Computed values

GGA-PBEsol predicts that NaMgTiTaO6 in P2_1 has a theoretical density of 5.81 g/cm³ and an energy relative to the most stable decomposition products of 66 meV per atom.
r²SCAN+rVV10 gives Bi2IrO5(O2) in P1 a theoretical density of 9.53 g/cm³, an energy relative to the most stable decomposition products of 144 meV per atom, a cohesive energy per atom of 4.14 eV per atom and a DOS at EF of 0.23 per eV per atom.
r²SCAN predicts that CrB-type ZrPt has a theoretical density of 12.42 g/cm³, an energy relative to the most stable decomposition products of -136 meV per atom, a cohesive energy per atom of 6.89 eV per atom and a DOS at EF of 0.38 per eV per atom.
r²SCAN+rVV10 gives Ga2Te in C2/m a theoretical density of 5.48 g/cm³, an energy relative to the most stable decomposition products of 30 meV per atom, a cohesive energy per atom of 3.10 eV per atom and a DOS at EF of 0.08 per eV per atom.
r²SCAN gives YFeNi2Ge2 in P-3m1 a theoretical density of 7.30 g/cm³, a cohesive energy per atom of 4.85 eV per atom and a DOS at EF of 0.471 per eV per atom.
r²SCAN gives Sc3RhB2 in Pbcm a theoretical density of 4.78 g/cm³, an energy relative to the most stable decomposition products of 58 meV per atom, a cohesive energy per atom of 5.75 eV per atom and a DOS at EF of 0.60 per eV per atom.
r²SCAN predicts that rock-salt cobalt monoxide in Fm-3m has a theoretical density of 6.58 g/cm³, an energy relative to the most stable decomposition products of 120 meV per atom and a cohesive energy per atom of 4.86 eV per atom. Experiment gives it a density of 6.45 g/cm³ (halite, calculated from molar volume) and a cohesive energy of 937 kJ/mol, or 4.86 eV per atom (heats of formation).
r²SCAN predicts that Zr2IrPtGeSb in Pmm2 has a theoretical density of 10.35 g/cm³, an energy relative to the most stable decomposition products of 28 meV per atom and a cohesive energy per atom of 6.19 eV per atom.
r²SCAN+rVV10 predicts that ZnSn2SiO5 in P2_1/c has a theoretical density of 5.25 g/cm³, an energy relative to the most stable decomposition products of 48 meV per atom and a cohesive energy per atom of 5.08 eV per atom.
r²SCAN+rVV10 predicts that antiperovskite Sr3PbO in Pm-3m has a theoretical density of 5.94 g/cm³, an energy relative to the most stable decomposition products of -55 meV per atom, a cohesive energy per atom of 4.05 eV per atom and a DOS at EF of 0.00 per eV per atom.
r²SCAN gives ScRu2Ge2 in I4/mmm a theoretical density of 7.74 g/cm³, an energy relative to the most stable decomposition products of 75 meV per atom, a cohesive energy per atom of 5.42 eV per atom and a DOS at EF of 0.51 per eV per atom.
r²SCAN predicts that BaZn4O5 in P1 has a theoretical density of 5.70 g/cm³, an energy relative to the most stable decomposition products of 49 meV per atom and a cohesive energy per atom of 4.05 eV per atom.